Computed values

Compound & Symmetry & Method & Result \\
\hline
Hf-Zr-Fe compound Hf5ZrFe6 & Cmmm & r²SCAN & 5d orbital population per Hf atom (occupied states) 3.1; centroid of the occupied Hf 5d PDOS (EF = 0) -2.27 eV; 4d orbital population per Zr atom (occupied states) 3.2; centroid of the occupied Zr 4d PDOS (EF = 0) -2.25 eV; 3d orbital population per Fe atom (occupied states) 6.9; centroid of the occupied Fe 3d PDOS (EF = 0) -1.52 eV \\
HgHI & C2 & r2SCAN+rVV10 & distance between nearest hydrogen atoms 0.74 Å; distance between nearest mercury atoms 2.62 Å; shortest Hg–I distance 2.86 Å \\